optB88-vdW//rev-vdW-DF2 run on atomic F adsorbed on Si-terminated CoSi2(111) (remark: the same calculation in rev-vdW-DF2 missed its lab check on binding energies) finished: harmonic free energy of adsorption at 10 Pa (200 °C) = -3.95 eV, harmonic free energy of adsorption at 10 Pa (300 °C) = -3.74 eV, harmonic free energy of adsorption at 10 Pa (400 °C) = -3.54 eV
DD-PBE0 on HSE06 geometries run on alpha-quartz SiO2 (P3221), Fe on Si's site, charge 0, spin 2, about C2 symmetry finished: net spin on all the Fe atoms = 3.70 electrons, net spin on all the O atoms = 0.26 electrons, net spin on all the Si atoms = 0.04 electrons
LAK with a full core hole on r²SCAN geometries run on low-density amorphous InGaZnO4 (4.75 g/cm³), O atom (of a hydroxyl; neighbours Zn at 2.09 Å (which has 4 O), Zn at 2.11 Å (4 O), In at 2.26 Å (6 O); H at 0.975 Å; 0.98 Å from the defect) at interstitial H (charge +1; as a hydroxyl; nearest metals Zn at 2.4 Å, In at 2.5 Å, Zn at 2.6 Å, Ga at 3.3 Å and Ga at 3.7 Å), broadening width 1 eV, energies corrected to reproduce the experimental peak in ZnO (remark: such values missed their lab check; a learned potential made the glass) finished: onset of the O K-edge absorption (where the cross-section reaches 0.25 Mb) = 533.39 eV, centroid of the O K-edge absorption (over 528 to 548 eV) = 538.99 eV, peak energy of the O K-edge absorption (1st of 3 peaks) = 535.5 eV, peak energy of the O K-edge absorption (2nd of 3 peaks) = 536.8 eV, peak energy of the O K-edge absorption (3rd of 3 peaks) = 541.2 eV
PBEsol on rescaled r²SCAN geometries run on molybdenum disilicide (I4/mmm), suspended (110)-oriented film, 0.68 nm in thickness,, 3-monolayer film, J ∥ [1-1-1], 300 K (remark: not checked against measurements) finished: ballistic conductance per width = 5.37 G₀/nm, ballistic conductance per cross-sectional area = 0.614 ×10¹⁵ S/m², ratio to the bulk's ballistic conductance per area = 3.94, ratio to the bulk's conductivity (at the same constant relaxation time) = 2.69
transition-state theory on r²SCAN+rVV10 run on clean (100) surface of TiN, reaction CHO2* → H* + CO2 at a full inhibitor layer of HCOOH (bound by HCOOH → CHO2* + ½ H2; 5.6 per nm²), cell footprint 1.78 nm² (remark: this method missed its lab check on layers' densities and losses) finished: Arrhenius activation energy of desorption of the gaseous product (250 °C) = 0.68 eV, log10 of the prefactor of desorption of the gaseous product in s⁻¹ (250 °C) = 15.2, log10 of the rate constant of desorption of the gaseous product in s⁻¹ (250 °C) = 8.7
RPBE//r²SCAN+rVV10 run on β-Si3N4(0001) with 6.0 NH2 and 6.0 NH per nm², etch step (*N)2SiF2 + H2(g) → (*N)SiHF2 + *NH (H2 breaking the Si-N back bond; once the site has reacted with 1 HF; the site also has a dative bond to *NH2), 1.50 nm² cell (remark: not checked against measurements) finished: adsorption energy before reaction (negative if bound) = 0.01 eV
HSE06-D3//r²SCAN+rVV10 run on CO adsorbed on amorphous Al2O3 with 7.2 F per nm², coverage 0.90 per nm², intact (remark: not checked against measurements; one small patch, and a learned potential made the glass; the surface is metastable, as it has a lower form) finished: adsorption energy (negative if bound) = -0.60 eV
HSE06-D3(BJ)//r²SCAN+rVV10 run on (2×1) Si0.5Ge0.5(100) with one hydrogen atom chemisorbed on each atom of the surface dimers, etch step (*Ge)(*Si)Si(OH)2 + H2O(g) → (*Ge)Si(OH)3 + *SiH (H2O breaking the Si-Si back bond; once the site has reacted with 1 H2O), at the Si that starts bonded to O at 1.64, O at 1.65, Si at 2.36 and Ge at 2.41 Å, whose 2.36 Å bond breaks, 1.22 nm² cell (remark: r2SCAN+rVV10 missed its lab check on barriers; one random arrangement of the alloy) finished: activation barrier (from the adsorbed state) = 1.30 eV, transition-state energy (relative to the separated reactants) = 0.84 eV, reverse barrier = 1.63 eV